Calculated properties

Task: estimate the DFT-r2SCAN result for one impact of a neutral 25 eV He atom on clean W(100) surface (incident along the normal, on a line that passes 1.19 Å from W at the top and 1.11 Å from W 1.5 Å below the top, slab at 0 K, at the moment of the greatest force on the projectile) (remark: not checked against measurements; one trajectory, not a mean).
Answer: potential energy (relative to the slab at rest and the projectile far away) 20.14 eV

Q: What does PBEsol on r2SCAN geometries give for one impact of a neutral 66 eV Ar atom on (0001) graphite surface (incident along the normal, on a line that passes 0.70 Å from C at the top and 0.72 Å from C at the top, slab at 0 K, at the moment of the greatest force on the projectile) (remark: not checked against measurements; one trajectory, not a mean)?
A: The potential energy (relative to the slab at rest and the projectile far away) is 25.31 eV.

Task: estimate the r2SCAN+rVV10 on r2SCAN geometries result for one impact of a neutral 25 eV H atom on fluorinated (-111) surface of monoclinic HfO2 with 18.3 fluorine atoms per square nanometer (incident along the normal, aimed at a point 0.1 Å from the highest Hf atom, on a line that passes 0.54 Å from F 1.8 Å above the top and 0.10 Å from Hf at the top, slab at 0 K, at the moment of the greatest force on the projectile) (remark: not checked against measurements; one trajectory, not a mean).
Answer: potential energy (relative to the slab at rest and the projectile far away) 11.65 eV

Task: estimate the RPBE on r2SCAN geometries result for one impact of a neutral 25 eV Ar atom on clean (100) surface of silicon with buckled dimers in a p(2×2) arrangement (incident along the normal, on a line that passes 1.79 Å from Si at the top and 0.84 Å from Si 1.4 Å below the top, slab at 0 K, at the moment of the greatest force on the projectile) (remark: not checked against measurements; one trajectory, not a mean).
Answer: potential energy (relative to the slab at rest and the projectile far away) 9.32 eV

Q: What does r2SCAN+rVV10 on r2SCAN geometries give for one impact of a neutral 14.3 eV Xe atom on clean Pt(111) surface (at peak projectile force in an impact at 45° to the surface normal on a slab at 0 K, incoming line at perpendicular distances of 1.31 and 1.61 Å from two uppermost Pt atoms) (remark: not checked against measurements; one trajectory, not a mean)?
A: The potential energy (relative to the slab at rest and the projectile far away) is 5.22 eV.

Task: estimate the PBEsol on r2SCAN geometries result for one impact of a neutral 25 eV Xe atom on monolayer of MoS2 (incident along the normal, on a line that passes 1.44 Å from S at the top and 1.89 Å from S at the top, slab at 0 K, at the moment of the greatest force on the projectile) (remark: not checked against measurements; one trajectory, not a mean).
Answer: potential energy (relative to the slab at rest and the projectile far away) 8.91 eV

Q: What does DFT-r2SCAN give for one impact of a neutral 25 eV Ar atom on structurally rearranged amorphous Si3N4 surface bearing NH2 and NH groups (incident along the normal, on a line that passes 1.32 Å from N 3.1 Å below the top and 1.86 Å from N 2.8 Å below the top, slab at 0 K, at the moment of the greatest force on the projectile) (remark: not checked against measurements; one trajectory, not a mean; a learned potential made the glass)?
A: The potential energy (relative to the slab at rest and the projectile far away) is 13.89 eV.

Task: estimate the DFT-r2SCAN result for one impact of a neutral 25 eV Ar atom on amorphous SiO2 with 1.4 free OH per nm² (incident along the normal, aimed at a point 0.1 Å from the middle of the widest gap between the top atoms, on a line that passes 0.78 Å from O 3.4 Å below the top and 1.48 Å from Si 3.7 Å below the top, slab at 0 K, at the moment of the greatest force on the projectile) (remark: not checked against measurements; one trajectory, not a mean; a learned potential made the glass).
Answer: potential energy (relative to the slab at rest and the projectile far away) 8.14 eV

Q: What does RPBE on r2SCAN geometries give for one impact of a neutral 25 eV Ar atom on clean Cu(111) surface (incident along the normal, aimed at a point 0.1 Å from the middle of the widest gap between the top atoms, on a line that passes 1.36 Å from Cu at the top and 1.47 Å from Cu at the top, slab at 0 K, at the moment of the greatest force on the projectile) (remark: not checked against measurements; one trajectory, not a mean)?
A: The potential energy (relative to the slab at rest and the projectile far away) is 14.48 eV.

Task: estimate the DFT-r2SCAN result for one impact of a neutral 15 eV Ar atom on clean Mo(110) surface (incident along the normal, aimed at a point 0.1 Å from the middle of the widest gap between the top atoms, on a line that passes 1.56 Å from Mo at the top and 1.72 Å from Mo at the top, slab at 0 K, at the moment of the greatest force on the projectile) (remark: not checked against measurements; one trajectory, not a mean).
Answer: potential energy (relative to the slab at rest and the projectile far away) 10.32 eV

Q: What does HSE06 on r2SCAN geometries give for one impact of a neutral 50 eV Ar atom on clean Si0.5Ge0.5(100)-p(2×2) surface with buckled dimers (incident at 75° from the normal, on a line that passes 1.98 Å from Ge at the top and 1.95 Å from Si 0.9 Å below the top, slab at 0 K, at the moment of the greatest force on the projectile) (remark: not checked against measurements; one trajectory, not a mean)?
A: The potential energy (relative to the slab at rest and the projectile far away) is 4.21 eV.